Simulation summary

1. Ba2AlSbO6 [Fm-3m], Zn substituting for Al, 1 in 4: PET-MAD-S 1.6 (machine-learned potential) ΔE_sub 4.82 eV
2. LaIrAl2 [R3m], (11-20) surface, 6.5 Å film: HSE06 (remark: doubtful: it includes the strain energy of another functional's geometry) surface energy 1.36 J/m^2